{"formula": "barium titanium tin oxide Ba2TiSnO6", "sg": "P4/mmm, No. 123", "case": "(100) biaxial strain, ε_∥ = -2.4%, ε_⊥ = 0", "xc": "PBEsol", "calculated band-gap energy [eV]": 1.88}
{"formula": "tetragonal strontium hafnate", "case": "(001) biaxial strain, ε_∥ = -2.25%, ε_⊥ = 0", "xc": "HSEsol", "calculated band-gap energy [eV]": 5.72, "lab value": "unstrained SrHfO3 (cubic perovskite, Pm-3m): band gap = 6.1 eV"}
{"formula": "As2Te3 (arsenic tritelluride)", "case": "sheet, +1.5% uniaxial strain along the shortest lattice vector, other dimensions fixed", "xc": "HSE06", "calculated band-gap energy [eV]": 0.95}
{"formula": "MoHfW2S4Se4", "case": "sheet", "xc": "PBE", "calculated band-gap energy [eV]": 0.00}
{"formula": "LiAs (lithium monoarsenide)", "sg": "P4/mmm, No. 123", "xc": "PBE", "calculated band-gap energy [eV]": 0.00}
{"formula": "Mo4SSe7", "sg": "Pm", "case": "+2% uniaxial strain along [100]", "xc": "r²SCAN+D3(BJ)", "calculated band-gap energy [eV]": 0.84}
{"formula": "Lu3Sc5Se", "sg": "P-62m", "case": "on the lattice of Lu3Sc5Te", "xc": "revPBE", "calculated band-gap energy [eV]": 0.00}
{"formula": "InNiPdSn", "sg": "P3m1", "case": "on the lattice of AgNiPdSn", "xc": "PBEsol", "calculated band-gap energy [eV]": 0.00}
{"formula": "SiGe", "sg": "P63/mmc, No. 194", "xc": "optB86b-vdW", "calculated band-gap energy [eV]": 0.00, "lab value": "Si0.5Ge0.5 (alloy, amorphous): optical gap = 1.43 eV (film, hydrogenated a-Si,Ge:H, about 50 at.% Ge, magnetron sputtered, Tauc plot)"}
{"formula": "CaAu2ZrS4", "sg": "Pc", "xc": "HSE06", "calculated band-gap energy [eV]": 1.98}
{"formula": "ScGaN2", "sg": "P2/m", "case": "on the lattice of ScInN2", "xc": "LDA", "calculated band-gap energy [eV]": 0.89}
{"formula": "W-Mo compound W5Mo3", "sg": "P2, No. 3", "case": "at 16 GPa", "xc": "WC", "calculated band-gap energy [eV]": 0.00}
{"formula": "strontium tin titanium oxide Sr2SnTiO6", "sg": "I4/m, No. 87", "xc": "LDA", "calculated band-gap energy [eV]": 2.96}
{"formula": "CdGeSb2Te5", "sg": "P3m1, No. 156", "case": "under biaxial strain of -1.5% in the (0001) plane", "xc": "PBE", "calculated band-gap energy [eV]": 0.00}
{"formula": "WSTe", "sg": "P-6m2", "case": "on the lattice of ReSTe", "xc": "LDA", "remark": "doubtful: the gap is so narrow that the bands may be crossed or inverted", "calculated band-gap energy [eV]": 0.07}
{"formula": "CuPt-ordered AlGaAs2", "sg": "R3m, No. 160", "case": "uniaxially strained by +1.5% along [0001]", "xc": "PBEsol0", "remark": "doubtful: the k-mesh, or the interpolation on it, may be too coarse", "calculated band-gap energy [eV]": 2.24}